When an O atom (neighbours Ga at 1.85 Å (which has 4 O), In at 2.03 Å (4 O), In at 2.18 Å (5 O); 2.21 Å from the defect) at an O vacancy (charge +2; the missing O was bonded to 3 In and 1 Ga; nearest metals In at 2.2 Å, In at 2.3 Å, In at 2.5 Å, Ga at 2.6 Å and Ga at 3.1 Å) in amorphous In-Ga-Zn-O (In:Ga:Zn = 2:1:3) (broadening width 1 eV, energies corrected to reproduce the experimental peak in ZnO) is calculated with LAK with a full core hole on r²SCAN geometries (remark: not checked against measurements; a learned potential made the glass), the absolute height of the 1st of 4 peaks in the oxygen K-edge absorption spectrum is 0.72 Mb, the cross section at the 2nd of 4 maxima in the O K-edge NEXAFS is 0.70 Mb, the peak absorption cross section σ_peak at the oxygen K edge (3rd peak out of 4) is 0.88 Mb and the peak absorption cross section σ_peak at the oxygen K edge (4th peak out of 4) is 0.46 Mb. When an O atom (of a hydroxyl; neighbours Ga at 1.93 Å (which has 4 O), Zn at 2.05 Å (4 O), In at 2.24 Å (6 O); H at 0.980 Å; 0.98 Å from the defect) at interstitial H (charge +1; as a hydroxyl; nearest metals Ga at 2.4 Å, Zn at 2.6 Å, In at 2.7 Å, Ga at 2.8 Å and In at 2.9 Å) in amorphous In-Ga-Zn oxide (In:Ga:Zn = 2:2:1) (1 eV broadening, energy scale calibrated to ZnO's measured peak) is calculated with r²SCAN with half a core hole (remark: not checked against measurements; a learned potential made the glass), the maximum cross section σ_max of the sole O K-edge absorption peak is 1.97 Mb. We ran r²SCAN with half a core hole on an O atom (neighbours Ga at 1.87 Å (which has 4 O), Ga at 1.98 Å (4 O), Zn at 2.05 Å (3 O), In at 2.18 Å (5 O); 2.54 Å from the defect) at an O vacancy (charge 0; the missing O was bonded to 2 In, 1 Ga and 1 Zn; nearest metals Zn at 1.7 Å, Ga at 1.7 Å, In at 2.4 Å, In at 2.4 Å and Ga at 3.3 Å) in amorphous In-Ga-Zn-O (In:Ga:Zn = 4:1:1) (broadening width 1 eV, energies corrected to reproduce the experimental peak in ZnO) (remark: not checked against measurements; a learned potential made the glass) and found that its absolute height of the 1st of 2 peaks in the oxygen K-edge absorption spectrum is 1.09 Mb and its cross section at the 2nd of 2 maxima in the O K-edge NEXAFS is 1.39 Mb. We ran r²SCAN with a full core hole on an O atom (neighbours Zn at 1.92 Å (which has 4 O), Zn at 1.92 Å (3 O), Zn at 1.99 Å (4 O), Zn at 2.08 Å (4 O)) in amorphous Ga-Zn oxide (Ga:Zn = 1:5) (defect-free, quenched sample 5, 1 eV broadening, energy scale calibrated to ZnO's measured peak) (remark: not checked against measurements; a learned potential made the glass) and found that its maximum cross section σ_max of the sole O K-edge absorption peak is 1.25 Mb. We ran r²SCAN with a full core hole on an O atom (neighbours In at 2.09 Å (which has 5 O), In at 2.12 Å (5 O), In at 2.15 Å (4 O); 2.46 Å from the defect) at an O vacancy (charge 0; the missing O was bonded to 3 In; nearest metals In at 1.7 Å, In at 1.9 Å, In at 2.0 Å, Zn at 3.1 Å and Zn at 3.4 Å) in amorphous InGaZnO4 of low density (4.75 g/cm³) (1 eV broadening, energy scale calibrated to ZnO's measured peak) (remark: not checked against measurements; a learned potential made the glass) and found that its absolute height of the 1st of 4 peaks in the oxygen K-edge absorption spectrum is 0.91 Mb, its cross section at the 2nd of 4 maxima in the O K-edge NEXAFS is 0.68 Mb, its peak absorption cross section σ_peak at the oxygen K edge (3rd peak out of 4) is 0.63 Mb and its peak absorption cross section σ_peak at the oxygen K edge (4th peak out of 4) is 0.57 Mb. When an O atom (neighbours Ga at 1.89 Å (which has 4 O), Ga at 1.97 Å (4 O), In at 2.23 Å (6 O), In at 2.43 Å (5 O); 3.97 Å from the defect) at an O vacancy (charge +2; the missing O was bonded to 2 In and 2 Ga; nearest metals Ga at 2.0 Å, Ga at 2.1 Å, In at 2.6 Å, In at 2.7 Å and In at 3.6 Å) in amorphous In-Ga oxide (In:Ga = 3:1) (1 eV broadening, energy scale calibrated to ZnO's measured peak) is calculated with r²SCAN with half a core hole (remark: not checked against measurements; a learned potential made the glass), the absolute height of the 1st of 2 peaks in the oxygen K-edge absorption spectrum is 1.44 Mb and the cross section at the 2nd of 2 maxima in the O K-edge NEXAFS is 0.94 Mb. We ran r²SCAN with a full core hole on an O atom (neighbours Ga at 1.81 Å (which has 4 O), Ga at 1.85 Å (4 O), Ga at 1.91 Å (4 O)) in amorphous In-Ga mixed oxide with a molar In-to-Ga ratio of 1:2 (defect-free, melt-quenched sample 7, broadened by 1 eV, energy scale aligned to the experimental peak of ZnO) (remark: not checked against measurements; a learned potential made the glass) and found that its absolute height of the 1st of 3 peaks in the oxygen K-edge absorption spectrum is 0.82 Mb, its cross section at the 2nd of 3 maxima in the O K-edge NEXAFS is 1.38 Mb and its peak absorption cross section σ_peak at the oxygen K edge (3rd peak out of 3) is 0.41 Mb. When an O atom (neighbours Ga at 1.83 Å (which has 5 O), Zn at 1.88 Å (4 O), Zn at 1.94 Å (4 O)) in amorphous Ga-Zn mixed oxide with a molar Ga-to-Zn ratio of 1:2 (defect-free, melt-quenched sample 6, broadened by 1 eV, energy scale aligned to the experimental peak of ZnO) is calculated with r²SCAN with half a core hole (remark: not checked against measurements; a learned potential made the glass), the absolute height of the 1st of 3 peaks in the oxygen K-edge absorption spectrum is 0.82 Mb, the cross section at the 2nd of 3 maxima in the O K-edge NEXAFS is 1.04 Mb and the peak absorption cross section σ_peak at the oxygen K edge (3rd peak out of 3) is 0.54 Mb. We ran r²SCAN with a full core hole on an O atom (neighbours Zn at 1.97 Å (which has 4 O), Zn at 1.97 Å (4 O), In at 2.17 Å (6 O), In at 2.30 Å (6 O)) in amorphous In-Zn mixed oxide with a molar In-to-Zn ratio of 2:1 (defect-free, melt-quenched sample 2, broadened by 1 eV, energy scale aligned to the experimental peak of ZnO) (remark: not checked against measurements; a learned potential made the glass) and found that its absolute height of the 1st of 3 peaks in the oxygen K-edge absorption spectrum is 1.34 Mb, its cross section at the 2nd of 3 maxima in the O K-edge NEXAFS is 0.69 Mb and its peak absorption cross section σ_peak at the oxygen K edge (3rd peak out of 3) is 0.42 Mb. We ran LAK with a full core hole on r²SCAN geometries on an O atom (neighbours Zn at 2.04 Å (which has 4 O), Zn at 2.06 Å (4 O), Zn at 2.07 Å (4 O), In at 2.36 Å (6 O), In at 2.52 Å (6 O)) in amorphous In-Zn mixed oxide with a molar In-to-Zn ratio of 1:5 (defect-free, melt-quenched sample 5, broadened by 1 eV, energy scale aligned to the experimental peak of ZnO) (remark: not checked against measurements; a learned potential made the glass) and found that its absolute height of the 1st of 2 peaks in the oxygen K-edge absorption spectrum is 1.09 Mb and its cross section at the 2nd of 2 maxima in the O K-edge NEXAFS is 1.08 Mb. We ran r²SCAN with a full core hole on an O atom (neighbours Ga at 1.85 Å (which has 5 O), Ga at 1.86 Å (4 O), Zn at 2.05 Å (5 O)) in amorphous Ga-Zn mixed oxide with a molar Ga-to-Zn ratio of 2:1 (defect-free, melt-quenched sample 3, broadened by 1 eV, energy scale aligned to the experimental peak of ZnO) (remark: not checked against measurements; a learned potential made the glass) and found that its absolute height of the 1st of 3 peaks in the oxygen K-edge absorption spectrum is 1.02 Mb, its cross section at the 2nd of 3 maxima in the O K-edge NEXAFS is 1.00 Mb and its peak absorption cross section σ_peak at the oxygen K edge (3rd peak out of 3) is 0.37 Mb. When an O atom (neighbours Ga at 1.85 Å (which has 4 O), Zn at 1.96 Å (4 O), In at 2.21 Å (6 O)) in amorphous In-Ga-Zn oxide (In:Ga:Zn = 1:2:1) (defect-free, quenched sample 7, 1 eV broadening, energy scale calibrated to ZnO's measured peak) is calculated with r²SCAN with half a core hole (remark: not checked against measurements; a learned potential made the glass), the absolute height of the 1st of 2 peaks in the oxygen K-edge absorption spectrum is 1.32 Mb and the cross section at the 2nd of 2 maxima in the O K-edge NEXAFS is 1.18 Mb.